Crystal, Case, Functional, "E_B(Cu 2p3/2) (E_F = 0, calibrated to one experimental line) [eV]", Cu 2p3/2 core-level shift with respect to the substrate line [eV]
bare Cu(111), "surface Cu atom (bonded to 9 Cu, and to C of the adsorbate; level with the adsorbate-free surface's top heavy atom) beside intact adsorbed HCHO, coverage 1.14 per nm²", RPBE ΔSCF on r²SCAN+rVV10 geometries, 932.95, 0.14